| crystal | symmetry | case | functional | remark | result |
|---|---|---|---|---|---|
| bare RuAl(110) | - | surface Al atom (bonded to 6 Ru and 3 Al, and to O of the adsorbate; level with the adsorbate-free surface's top heavy atom) beside reacted N2O (split into N2 (on Ru) and O (on Al and Ru)), coverage 1.00 per nm² | r2SCAN on r2SCAN+rVV10 geometries | other products may be lower | ground-state q_Bader(Al) 2.04 e; Bader charge on Al in the core-hole state, including the charge of the hole 0.99 e |
| α-quartz SiO2(0001) with a geminal silanol density of 9.7 nm⁻² | - | Al atom (bonded to 3 C, and to O of the surface) of intact adsorbed AlEt3, at a coverage of 0.70/nm² | r2SCAN on r2SCAN+rVV10 geometries | - | ground-state q_Bader(Al) 2.30 e; Bader charge on Al in the core-hole state, including the charge of the hole 2.35 e; adsorbate Bader electron gain in the core-hole state (overstates charge transfer) 0.12 |
| clean Al(111) surface | - | surface Al atom (bonded to 6 Al, and to N of the adsorbate; 0.3 Å above the adsorbate-free surface's top heavy atom) beside the adsorbed product of the step SiMe3* → SiMe2* + Me* (earlier: SiMe3(NMe2) dissociates at its bond to NMe2), at a coverage of 0.91/nm² | r2SCAN on r2SCAN+rVV10 geometries | the product may have lower forms | ground-state q_Bader(Al) 0.74 e; Bader charge on Al in the core-hole state, including the charge of the hole -0.40 e |
| AlN(10-10) (clean surface) | - | surface Al atom (bonded to 3 N, and to F of the adsorbate; 0.1 Å above the adsorbate-free surface's top heavy atom; Al-N 1.88 to 1.92 Å, Al-adsorbate F 1.68 Å; one of 2 alike) beside reacted SF6 (split into F3S (on N) and 3 × F (on Al)), at a coverage of 1.08/nm² | r2SCAN on r2SCAN+rVV10 geometries | other products may be lower | ground-state q_Bader(Al) 2.44 e; Bader charge on Al in the core-hole state, including the charge of the hole 2.78 e; initial-state Al 2p3/2 CLS range over like atoms (max − min) 0.11 eV |
| GaN | F-43m | Al on Ga's site at the intrinsic stacking fault on (111), charge 0 | DFT-r2SCAN | - | Q_Bader(Al), site nearest the fault plane 2.50 e; dNN(Al), site closest to fault plane 1.897 Å; aluminum Bader net charge away from the fault (bulk-like site) 2.49 e; dNN(Al) far from the fault 1.896 Å; relaxation volume far from the fault -2.0 Å3 |
| WSi2 | I4/mmm | Al on Si's site | DFT-r2SCAN | - | QTAIM atomic charge q(Al) 2.07 e; Al magnetic moment 0.0 Bohr magnetons; defect relaxation volume 2.1 Å3; closest Al-Si contact 2.57 Å; closest Al-W contact 2.63 Å |
| corundum (aluminum oxide) | - | F dopant on an O site, net charge -1 e | DFT-r2SCAN | - | q_Bader(Al) for one atom 4.6 Å from the defect center 2.50 e |
| amorphous HfO2 and amorphous SiO2 between TiN(001) electrodes with 1.7 more O per nm² | - | added Al atom (bonded to 5 O at 1.85 to 1.95 Å; 2.3 Å into the amorphous HfO2 from the electrode's outer plane) at Al on N's site (2.3 Å into the amorphous HfO2 from the electrode's outer plane) in a stack | DFT-r2SCAN | one small model of the interface; includes a wider rearrangement of the stack; atoms move off their sites | q_Bader(Al) in the ground state 2.50 e; core-hole-induced increase in on-site electron occupation for bands within about 1 eV of EF 0.11 |
| pristine p(2×2)-reconstructed Si(100) with buckled dimers | - | Al atom (bonded to 2 C and Cl, and to Si of the surface) of intact adsorbed AlMe2Cl, at a coverage of 0.85/nm² | r2SCAN on r2SCAN+rVV10 geometries | partly dissociated, with a bond stretched by over 18%; at best metastable, as a reacted form is lower | ground-state q_Bader(Al) 2.19 e; Bader charge on Al in the core-hole state, including the charge of the hole 1.69 e; adsorbate Bader electron gain in the core-hole state (overstates charge transfer) 0.87 |
| NiAl(110) (clean surface) | - | surface Al atom (bonded to 6 Ni and 2 Al, and to F of the adsorbate; 0.2 Å above the adsorbate-free surface's top heavy atom; one of 2 alike) beside intact adsorbed TiF4, at a coverage of 1.08/nm² | r2SCAN on r2SCAN+rVV10 geometries | - | ground-state q_Bader(Al) 1.81 e; Bader charge on Al in the core-hole state, including the charge of the hole 0.46 e; initial-state Al 2p3/2 CLS range over like atoms (max − min) 0.13 eV |
| 1T-PtS2 monolayer, free-standing, with one top-side S point vacancy and one Al atom | - | adsorption site on approach from below | r2SCAN+rVV10 | - | electrons lost by Al according to Bader charge analysis 1.63 e; Al magnetic moment (Hirshfeld) 0.00 Bohr magnetons; total magnetic moment 1 Bohr magnetons; shortest aluminum–sulfur distance 2.31 Å |
| Al_i in a-SiCN:H ([H] = 39 at.%) | - | charge 0 e, most stable site in each amorphous cell, cell-averaged | DFT-r2SCAN | the glass is a bond-switching model; charge or spin leaves the guest in some cells | electrons lost by Al according to Bader charge analysis 2.15 e; total magnetic moment 1 Bohr magnetons |
| fluorinated (-111) surface of monoclinic HfO2 with 18.3 F atoms per nm² | - | Al atom (in CH3Al; bonded to C, and to 3 F of the surface) of reacted AlMe3 (split into CH3Al (on F) and C2H6 (with no bond to the surface)), at a coverage of 0.76/nm² | r2SCAN on r2SCAN+rVV10 geometries | the surface is metastable, as it has a lower form; other products may be lower | ground-state q_Bader(Al) 2.43 e; Bader charge on Al in the core-hole state, including the charge of the hole 2.78 e; adsorbate Bader electron gain in the core-hole state (overstates charge transfer) 0.27 |
| Al on Ti's site in amorphous TiN | - | mean over sites | DFT-r2SCAN | a learned potential made the glass | electrons lost by Al according to Bader charge analysis 2.49 e; atomic volume of Al from Bader analysis 3.9 Å3; atomic magnetic moment of Al 0.0 Bohr magnetons; distance from Al to its nearest neighbor 1.90 Å |
| Ta4N5 | I4/m, tetragonal | interstitial Al (Al_i) diffusion | DFT-r2SCAN | - | Q_Bader(Al), lowest-energy state 2.53 e; magnetic moment of Al in the lowest-energy state 0.0 Bohr magnetons; defect relaxation volume in the ground state 3.8 Å3; shortest Al-N distance in the lowest-energy state 2.03 Å |
| rhodium metal | Fm-3m, cubic | Al at a substitutional site, supercell with 108 lattice sites | DFT-r2SCAN | - | QTAIM atomic charge q(Al) 2.07 e; closest Al-Rh contact 2.68 Å; Al off-site displacement 0.00 Å; CN(Al) 12; defect relaxation volume -0.2 Å3; one-third of the trace of the elastic dipole tensor -0.4 eV |
| Al substituted at the W position in non-crystalline W64B20N16 | - | averaged over sites | DFT-r2SCAN | a learned potential made the glass | electrons lost by Al according to Bader charge analysis 2.12 e; atomic volume of Al from Bader analysis 5.0 Å3; atomic magnetic moment of Al 0.0 Bohr magnetons; distance from Al to its nearest neighbor 2.05 Å |
| gaseous hydridodimethylaluminium (AlHMe2) | - | Al atom (bonded to H and 2 C), free gas-phase molecule | r2SCAN on r2SCAN+rVV10 geometries | - | ground-state q_Bader(Al) 2.21 e; Bader charge on Al in the core-hole state, including the charge of the hole 2.23 e |
| gallium arsenide | F-43m, cubic | Al on Ga's site at the antiphase boundary on (110), with an in-plane translation away from the ideal structure, q = 0 | r2SCAN (VASP) | - | Q_Bader(Al), site nearest the fault plane 1.9 e; closest aluminum–arsenic contact at the position nearest the plane of the fault 2.449 Å; off-site shift Δr(Al) at the site closest to the fault 0.07 Å; aluminum Bader net charge away from the fault (bulk-like site) 2.0 e; shortest nearest-neighbour distance d(Al–As) at a site remote from the fault 2.449 Å; off-center displacement of Al far from the fault 0.00 Å |
| W(001)/o-Hf0.5Zr0.5O2/W(001) capacitor with an excess of 6.0 O/nm² | - | added Al atom (bonded to 4 O at 1.80 to 1.85 Å; 3.1 Å into the orthorhombic Hf0.5Zr0.5O2 from the electrode's outer plane that the polarization points towards) at Al on Zr's site (3.1 Å into the orthorhombic Hf0.5Zr0.5O2 from the electrode's outer plane that the polarization points towards) in a stack | DFT-r2SCAN | one small model of the interface; the stack has a lower, rebuilt form | q_Bader(Al) in the ground state 2.58 e; core-hole-induced increase in on-site electron occupation for bands within about 1 eV of EF 0.01 |
| AuAl2 | Fm-3m | fluorite-type structure | DFT-r2SCAN | - | Bader charge of Al (on the site beside 4 Au and 6 Al) 1.83 e; Bader charge of Au (on the site beside 8 Al) -3.66 e |
| an extra Al atom in amorphous Ni60Nb40 | - | relaxed from the largest voids, mean over sites | DFT-r2SCAN | a learned potential made the glass | Bader charge of Al at its equilibrium site 1.47 e; atoms-in-molecules (AIM) volume of Al at its stable site 7.4 Å3; Al magnetic moment at the energy minimum 0.0 Bohr magnetons; nearest-neighbour distance from Al at its equilibrium position 2.33 Å |
| amorphous Al2O3 between TiN(001) electrodes with 5.2 more O per nm² | - | Al atom (bonded to 5 O at 1.76 to 2.00 Å; 2.2 Å from the defect's centre; 4.0 Å into the amorphous Al2O3 from the electrode's outer plane) at an O vacancy (3.9 Å into the amorphous Al2O3 from the electrode's outer plane) in a stack | DFT-r2SCAN | one small model of the interface; the stack has a lower, rebuilt form | q_Bader(Al) in the ground state 2.58 e; core-hole-induced increase in on-site electron occupation for bands within about 1 eV of EF 0.03 |
| amorphous Cu50Ta50 with one added Al atom | - | largest-void insertion with ionic relaxation, mean of the per-site values | DFT-r2SCAN | a learned potential made the glass | atoms-in-molecules (AIM) charge on Al at the saddle of the easiest diffusion jump 1.38 e; QTAIM atomic volume of Al at the saddle point of the hop with the smallest migration barrier 8.2 Å3; magnetic moment on Al at the transition state for the lowest-energy-barrier hop 0.0 Bohr magnetons; minimum Al–neighbour separation at the saddle point of the most facile hop 2.29 Å |